Crystal; Symmetry; System; Functional; Remark; Result
cubic In₂O₃; -; substitutional copper impurity at the indium site, charge 0, spin 1, on the In site with 6 O at a mean 2.18 Å, about S6 symmetry, nucleus: In with 6 O at 2.13 to 2.24 Å, 3.81 Å from the atom with the most spin, mean of 6 alike; HSE06; the sign means little, as η is near 1; "NQCC of ¹¹⁵In 115 MHz; EFG asymmetry (Vxx − Vyy)/Vzz 0.98"
InGaZnO₄; P2/m; oxygen–gallium complex (Oᵢ–Ga_Zn), Ga and Zn ordered in rows, charge 0, spin 1/2, about C1 symmetry, nucleus: In with 6 O at 2.15 to 2.23 Å, 3.49 Å from the atom with the most spin; HSE06; this charge is never the stable one; "NQCC of ¹¹⁵In 147 MHz; EFG asymmetry (Vxx − Vyy)/Vzz 0.50; ∫(ρ↑ − ρ↓) dV over the atom's Voronoi cell 0.000 electrons"